First-principles data

Mn-Pt compound MnPt3 (I4/mmm) by r2SCAN -> net magnetization 0.00 Bohr magnetons per atom [expt.: MnPt3 (Cu3Au type, Pm-3m): saturation moment per atom 1.01 μB (0 K, ordered state)]
francium neptunium fluoride Fr4NpF10 (I4/m) by r2SCAN+U -> net magnetization 0.07 Bohr magnetons per atom